Compound	System	Theory	Remark	Result
acid dissociation [Ru(NH3)(H2O)5]²⁺ ⇌ [Ru(NH3)(OH)(H2O)4]⁺ + H⁺ in water	-	ωB97M-V/C-PCM//B3LYP-D4 with no outer waters and a literature proton hydration energy	the same calculation in ωB97M-V/SMD missed its lab check	negative base-10 logarithm of the acid dissociation constant at 25 °C 9.3
aqueous acid–base equilibrium [NbO(H3SiO4)(OH)2(H2O)2] ⇌ H⁺ + [NbO(H3SiO4)(OH)3(H2O)]⁻	ligand, in any protonation state: silicate	r2SCAN-D4/SMD//B3LYP-D4 with 12 explicit outer waters	the same calculation in ωB97M-V/SMD missed its lab check; the method's mean absolute error on like measurements is 2.6 log units	negative base-10 logarithm of the acid dissociation constant at 25 °C 5.1
acid dissociation [Ge(OH)3(H2O)2]⁺(aq) ⇌ [Ge(OH)4](aq) + H2O + H⁺(aq)	-	ωB97M-V/SMD//B3LYP-D4 with 12 explicit outer waters	this method missed its lab check; the method's mean absolute error on like measurements is 1.6 log units	negative base-10 logarithm of the acid dissociation constant at 25 °C -0.5; standard molar Gibbs energy of reaction at 25 °C -2.7 kJ mol⁻¹
the aqueous equilibrium [Zr(OH)3(H2O)3]⁺ ⇌ [Zr(OH)4(H2O)2] + H⁺	-	PBE0-D3(BJ)/SMD//B3LYP-D4 with 12 explicit outer waters	the same calculation in ωB97M-V/SMD missed its lab check; the method's mean absolute error on like measurements is 2.2 log units	negative base-10 logarithm of the acid dissociation constant at 25 °C 5.2
the aqueous equilibrium [SeO2(OH)]⁻ ⇌ [SeO3]²⁻ + H⁺	-	r2SCAN-D4/SMD//B3LYP-D4 with 12 explicit outer waters	the same calculation in ωB97M-V/SMD missed its lab check; the method's mean absolute error on like measurements is 2.6 log units	negative base-10 logarithm of the acid dissociation constant at 25 °C 6.9
solution-phase equilibrium [TiO(C2H2O4)(H2O)4]²⁺ ⇌ [Ti(C2O4)(OH)(H2O)3]⁺ + H⁺ + H2O (solvent: water)	ligand, in any protonation state: oxalate	ωB97M-V/SMD//B3LYP-D4 with no outer waters and a literature proton hydration energy	this method missed its lab check; the method's mean absolute error on like measurements is 4.1 log units	negative base-10 logarithm of the acid dissociation constant at 25 °C -12.4; standard molar Gibbs energy of reaction at 25 °C -70.6 kJ mol⁻¹
the aqueous equilibrium [PtCl(OH)3(H2O)2] ⇌ [PtCl(OH)4(H2O)]⁻ + H⁺	-	ωB97M-V/SMD//B3LYP-D4 with 12 explicit outer waters	this method missed its lab check; the method's mean absolute error on like measurements is 1.6 log units	negative base-10 logarithm of the acid dissociation constant at 25 °C 6.1; standard molar Gibbs energy of reaction at 25 °C 35.1 kJ mol⁻¹
acid dissociation [MoO2(OH)(H2O)3]⁺(aq) ⇌ [MoO2(OH)2(H2O)](aq) + H2O + H⁺(aq)	-	LC-ωPBE-D3(BJ)/SMD//B3LYP-D4 with no outer waters and a literature proton hydration energy	the same calculation in ωB97M-V/SMD missed its lab check; the method's mean absolute error on like measurements is 4.1 log units	negative base-10 logarithm of the acid dissociation constant at 25 °C -4.6
acid dissociation [FeCl2(H2O)4]⁺(aq) ⇌ [FeCl2(OH)(H2O)2](aq) + H2O + H⁺(aq)	-	PBE0-D3(BJ)/SMD//B3LYP-D4 with no outer waters and a literature proton hydration energy	the same calculation in ωB97M-V/SMD missed its lab check; the method's mean absolute error on like measurements is 4.1 log units	negative base-10 logarithm of the acid dissociation constant at 25 °C 0.7
aqueous acid–base equilibrium [AuCl(H2O)] ⇌ H⁺ + [AuCl(OH)]⁻	-	ωB97M-V/C-PCM//B3LYP-D4 with no outer waters and a literature proton hydration energy	the same calculation in ωB97M-V/SMD missed its lab check	negative base-10 logarithm of the acid dissociation constant at 25 °C 5.0
acid dissociation [CaF(H2O)7]⁺(aq) ⇌ [CaF(OH)(H2O)5](aq) + H2O + H⁺(aq)	-	PBE0-D3(BJ)/SMD//B3LYP-D4 with 12 explicit outer waters	the same calculation in ωB97M-V/SMD missed its lab check; the method's mean absolute error on like measurements is 2.2 log units	negative base-10 logarithm of the acid dissociation constant at 25 °C 9.0
H⁺ release from C3H7NO2 forming C3H6NO2⁻ in aqueous medium	ligand, in any protonation state: β-alaninate	ωB97M-V/SMD//B3LYP-D4 with no outer waters and a literature proton hydration energy	this method missed its lab check; the method's mean absolute error on like measurements is 3.0 log units	negative base-10 logarithm of the acid dissociation constant at 25 °C 10.1; standard molar Gibbs energy of reaction at 25 °C 57.7 kJ mol⁻¹
the aqueous equilibrium [Pd(NO3)(H2O)3]⁺ ⇌ [Pd(NO3)(OH)(H2O)2] + H⁺	ligand, in any protonation state: nitrate	LC-ωPBE-D3(BJ)/SMD//B3LYP-D4 with no outer waters and a literature proton hydration energy	the same calculation in ωB97M-V/SMD missed its lab check; the method's mean absolute error on like measurements is 4.1 log units	negative base-10 logarithm of the acid dissociation constant at 25 °C 2.9
the aqueous equilibrium C5H8O2 ⇌ C5H7O2⁻ + H⁺	ligand, in any protonation state: acetylacetonate	ωB97M-V/SMD//B3LYP-D4 with 12 explicit outer waters plus a DLPNO-CCSD(T) correction found without them	the method's mean absolute error on like measurements is 1.0 log units	negative base-10 logarithm of the acid dissociation constant at 25 °C 10.4
the aqueous equilibrium [AlCl2(H2O)4]⁺ ⇌ [AlCl2(OH)(H2O)3] + H⁺	-	DLPNO-CCSD(T)/CBS//B3LYP-D4 plus ωB97M-V/SMD solvation with no outer waters and a literature proton hydration energy	the same calculation in ωB97M-V/SMD missed its lab check; the method's mean absolute error on like measurements is 4.4 log units; a structure keeps a stray imaginary mode	negative base-10 logarithm of the acid dissociation constant at 25 °C 3.2
acid dissociation [TiO(H2O)5]²⁺ ⇌ [Ti(OH)3(H2O)3]⁺ + H⁺ in water	-	ωB97M-V/C-PCM//B3LYP-D4 with no outer waters and a literature proton hydration energy	the same calculation in ωB97M-V/SMD missed its lab check	negative base-10 logarithm of the acid dissociation constant at 25 °C -10.7
acid dissociation [Cu(NH3)3(H2O)2]²⁺ ⇌ [Cu(NH3)3(OH)(H2O)]⁺ + H⁺ in water	-	r2SCAN-D4/SMD//B3LYP-D4 with 12 explicit outer waters	the same calculation in ωB97M-V/SMD missed its lab check; the method's mean absolute error on like measurements is 2.6 log units	negative base-10 logarithm of the acid dissociation constant at 25 °C 6.0
acid dissociation [Fe(H3SiO4)(H2O)5]²⁺ ⇌ [Fe(H3SiO4)(OH)(H2O)4]⁺ + H⁺ in water	ligand, in any protonation state: silicate	ωB97M-V/SMD//B3LYP-D4 with 12 explicit outer waters	this method missed its lab check; the method's mean absolute error on like measurements is 1.6 log units	negative base-10 logarithm of the acid dissociation constant at 25 °C 5.1; standard molar Gibbs energy of reaction at 25 °C 29.2 kJ mol⁻¹
aqueous acid–base equilibrium [WO2(C2H4NO2)(OH)(H2O)] ⇌ H⁺ + [WO2(C2H4NO2)(OH)2]⁻	ligand, in any protonation state: glycinate	PBE0-D3(BJ)/SMD//B3LYP-D4 with 12 explicit outer waters	the same calculation in ωB97M-V/SMD missed its lab check; the method's mean absolute error on like measurements is 2.2 log units	negative base-10 logarithm of the acid dissociation constant at 25 °C 1.7
dissociation step [Co(OH)2(H2O)4]⁺ = [Co(OH)3(H2O)3] + H⁺ (aqueous)	-	PBE0-D3(BJ)/SMD//B3LYP-D4 with no outer waters and a literature proton hydration energy	the same calculation in ωB97M-V/SMD missed its lab check; the method's mean absolute error on like measurements is 4.1 log units	negative base-10 logarithm of the acid dissociation constant at 25 °C 7.3
aqueous acid–base equilibrium [MnO3(OH)] ⇌ H⁺ + [MnO4]⁻	-	LC-ωPBE-D3(BJ)/SMD//B3LYP-D4 with no outer waters and a literature proton hydration energy	the same calculation in ωB97M-V/SMD missed its lab check; the method's mean absolute error on like measurements is 4.1 log units	negative base-10 logarithm of the acid dissociation constant at 25 °C -5.3
the aqueous equilibrium [VOF(OH)2] ⇌ [VO2F(OH)]⁻ + H⁺	-	LC-ωPBE-D3(BJ)/SMD//B3LYP-D4 with no outer waters and a literature proton hydration energy	the same calculation in ωB97M-V/SMD missed its lab check; the method's mean absolute error on like measurements is 4.1 log units	negative base-10 logarithm of the acid dissociation constant at 25 °C 0.8
acid dissociation [Pd(NH3)3(H2O)]²⁺ ⇌ [Pd(NH3)3(OH)]⁺ + H⁺ in water	-	ωB97M-V/SMD//B3LYP-D4 with 12 explicit outer waters plus a DLPNO-CCSD(T) correction found without them	the same calculation in ωB97M-V/SMD missed its lab check; the method's mean absolute error on like measurements is 1.9 log units	negative base-10 logarithm of the acid dissociation constant at 25 °C 4.7
the aqueous equilibrium [Si(H3SiO4)2(OH)2] ⇌ [Si(H2SiO4)(H3SiO4)(OH)2]⁻ + H⁺	ligand, in any protonation state: silicate	ωB97M-V/SMD//B3LYP-D4 with 12 explicit outer waters	this method missed its lab check; the method's mean absolute error on like measurements is 1.6 log units	negative base-10 logarithm of the acid dissociation constant at 25 °C 4.6; standard molar Gibbs energy of reaction at 25 °C 26.2 kJ mol⁻¹